Computed values

orthorhombic NaTaO3 (sodium tantalate) in Cmcm, orthorhombic, (100) face, slab thickness = 7.2 Å
functional: PBE
mean distance to the nearest neighbour: 1.980 Å
distance between the film's outermost nuclei: 6.479 Å
shortest distance between two atoms: 1.833 Å

LaRhSi3 in I4mm, (100) surface, 12.7 Å film
functional: PBEsol
surface energy: 1.3 J/m²